Computed values

Q: What does DFT (r2SCAN) give for (001) cleavage of SiO2 (space group P4_2/mnm, tetragonal) (rutile-type) (remark: this method missed its lab check; may depend on the slab's thickness; leaves out plastic flow and lattice trapping)?
A: The Griffith mode-I fracture toughness (lowest over the crack front's directions) is 1.69 MPa m^0.5 and the Griffith mode-I fracture toughness (highest over the crack front's directions) is 1.73 MPa m^0.5.